V_O defect in the interface region of a-La2O3 on a-HfO2, 1.2 Å into the amorphous La2O3 from interface 1, total charge +1, reaction: H in the O vacancy → the vacancy + H on a nearby anion
functional: r2SCAN + harmonic transition-state theory
remark: one path at one site in one model; an end point may not be fully relaxed; may include a change elsewhere in the stack; only H's modes are counted; no tunnelling; not checked against measurements
kinetic isotope effect on the forward rate, hydrogen over deuterium (at 125 °C): 1.3
kinetic isotope effect on the forward rate, hydrogen over deuterium (at 400 °C): 1.4
kinetic isotope effect on the reverse rate, hydrogen over deuterium (at 125 °C): 3.5
kinetic isotope effect on the reverse rate, hydrogen over deuterium (at 400 °C): 2.2

normal Al-O bond near the interface of a-Al2O3 on a-SiO2, 0.6 Å into the amorphous Al2O3 from interface 1, total charge 0, reaction: among the atoms of Al-O + HF, a step that breaks Al-O, Al-O, Al-F and O-H and forms Al-F, Al-F, O-H and O-H
functional: r2SCAN + harmonic transition-state theory
remark: one path at one site in one model; a more direct path may be much lower; only H's modes are counted; no tunnelling; not checked against measurements
kinetic isotope effect on the forward rate, hydrogen over deuterium (at 125 °C): 1.3
kinetic isotope effect on the forward rate, hydrogen over deuterium (at 400 °C): 1.3
kinetic isotope effect on the reverse rate, hydrogen over deuterium (at 125 °C): 1.0
kinetic isotope effect on the reverse rate, hydrogen over deuterium (at 400 °C): 1.1

intact Ga–O bond close to the SiO2/polar-face GaN interface, 0.0 Å into the GaN from interface 1, the Ga face, (0001), of GaN against SiO2, total charge 0, reaction: Ga-O + H2 → Ga-H + H-O
functional: r2SCAN + harmonic transition-state theory
remark: one path at one site in one model; an end point may not be fully relaxed; only H's modes are counted; no tunnelling; not checked against measurements
kinetic isotope effect on the forward rate, hydrogen over deuterium (at 125 °C): 1.5
kinetic isotope effect on the forward rate, hydrogen over deuterium (at 400 °C): 1.7
kinetic isotope effect on the reverse rate, hydrogen over deuterium (at 125 °C): 2.7
kinetic isotope effect on the reverse rate, hydrogen over deuterium (at 400 °C): 2.0

Si3≡Si• dangling bond near the HfSiO4/Si(001) interface, 0.6 Å into the Si from interface 1, the upper (001) face of Si against HfSiO4, total charge 0, reaction: Si-H → H in one of that atom's back bonds
functional: r2SCAN + harmonic transition-state theory
remark: one path at one site in one model; only H's modes are counted, with one too many at the saddle; no tunnelling; the same calculation in HSE06 missed its lab check
kinetic isotope effect on the forward rate, hydrogen over deuterium (at 125 °C): 1.3
kinetic isotope effect on the forward rate, hydrogen over deuterium (at 400 °C): 1.1
kinetic isotope effect on the reverse rate, hydrogen over deuterium (at 125 °C): 1.1
kinetic isotope effect on the reverse rate, hydrogen over deuterium (at 400 °C): 1.0

silicon dangling bond with two O back-bonds and one Si back-bond near the SiO2/Si(001) interface (model no. 2), 0.9 Å into the amorphous SiO2 from interface 1, total charge 0, reaction: Si-H + H2S → Si-SH + H2
functional: r2SCAN + harmonic transition-state theory
remark: one path at one site in one model; only H's modes are counted; no tunnelling; not checked against measurements
kinetic isotope effect on the forward rate, hydrogen over deuterium (at 125 °C): 3.3
kinetic isotope effect on the forward rate, hydrogen over deuterium (at 400 °C): 2.2
kinetic isotope effect on the reverse rate, hydrogen over deuterium (at 125 °C): 3.2
kinetic isotope effect on the reverse rate, hydrogen over deuterium (at 400 °C): 2.4

Si0.5Ge0.5(001)/SiO2 interface with Si0.5Ge0.5 pseudomorphically strained to Si, Si dangling bond (backed by two Si and one Ge, a model of the Pb1 centre) near the interface, 1.0 Å into the Si0.5Ge0.5 from interface 1, total charge 0, reaction: Si-H → H in one of that atom's back bonds
functional: r2SCAN + harmonic transition-state theory
remark: one path at one site in one model; only H's modes are counted, with one too many at the saddle; no tunnelling; the same calculation in HSE06 missed its lab check
kinetic isotope effect on the forward rate, hydrogen over deuterium (at 125 °C): 1.2
kinetic isotope effect on the forward rate, hydrogen over deuterium (at 400 °C): 1.1

threefold-coordinated Ga atom with one dangling bond and three As neighbours, near the interface between HfO2 and GaAs(110), 1.0 Å into the GaAs from interface 1, the upper (110) face of GaAs against HfO2, total charge +1, reaction: Ga-H + H in a bond of the channel → bare Ga + H2
functional: r2SCAN + harmonic transition-state theory
remark: one path at one site in one model; the bonds that change differ from those named; only H's modes are counted; no tunnelling; not checked against measurements
kinetic isotope effect on the forward rate, hydrogen over deuterium (at 125 °C): 2.8
kinetic isotope effect on the forward rate, hydrogen over deuterium (at 400 °C): 2.0
kinetic isotope effect on the reverse rate, hydrogen over deuterium (at 125 °C): 3.8
kinetic isotope effect on the reverse rate, hydrogen over deuterium (at 400 °C): 2.6

threefold-coordinated Si atom with one dangling bond and three N neighbours, near the interface between Si3N4 and GaN(1-100), 4.5 Å into the amorphous Si3N4 from interface 1, total charge 0, reaction: Si• + H2 → Si-H + H
functional: r2SCAN + harmonic transition-state theory
remark: one path at one site in one model; the released atom ends up bonded, not free; only H's modes are counted; no tunnelling; not checked against measurements
kinetic isotope effect on the forward rate, hydrogen over deuterium (at 125 °C): 5.1
kinetic isotope effect on the forward rate, hydrogen over deuterium (at 400 °C): 2.9

SiO2 on Si0.75Ge0.25(110) strained to Si, Si dangling bond (backed by three Si, a centre of the Pb family) near the interface, 0.7 Å into the Si0.75Ge0.25 from interface 2, total charge 0, reaction: Si-H → H in one of that atom's back bonds
functional: r2SCAN + harmonic transition-state theory
remark: one path at one site in one model; only H's modes are counted, with one too many at the saddle; no tunnelling; the same calculation in HSE06 missed its lab check
kinetic isotope effect on the forward rate, hydrogen over deuterium (at 125 °C): 1.2
kinetic isotope effect on the forward rate, hydrogen over deuterium (at 400 °C): 1.1

a Si dangling bond (backed by three C) near the interface of SiO2 on the polar faces of 4H-SiC (model 3), 0.6 Å into the 4H-SiC from interface 1, the Si face, (0001), of 4H-SiC against SiO2, total charge 0, reaction: Si-H → bare Si + H on a nearby anion
functional: r2SCAN + harmonic transition-state theory
remark: one path at one site in one model; only H's modes are counted, with one too many at the saddle; no tunnelling; the same calculation in HSE06 missed its lab check
kinetic isotope effect on the forward rate, hydrogen over deuterium (at 125 °C): 1.6
kinetic isotope effect on the forward rate, hydrogen over deuterium (at 400 °C): 1.2

a regular Hf-O bond near the interface of monoclinic HfO2(001) on amorphous SiO2, 0.1 Å into the monoclinic HfO2 from interface 2, total charge 0, reaction: among the atoms of Hf-O + H2, a step that breaks Si-O and H-H and forms Si-H, Si-O and O-H
functional: r2SCAN + harmonic transition-state theory
remark: one path at one site in one model; a more direct path may be much lower; only H's modes are counted; no tunnelling; not checked against measurements
kinetic isotope effect on the forward rate, hydrogen over deuterium (at 125 °C): 1.1
kinetic isotope effect on the forward rate, hydrogen over deuterium (at 400 °C): 1.5
kinetic isotope effect on the reverse rate, hydrogen over deuterium (at 125 °C): 2.9
kinetic isotope effect on the reverse rate, hydrogen over deuterium (at 400 °C): 2.0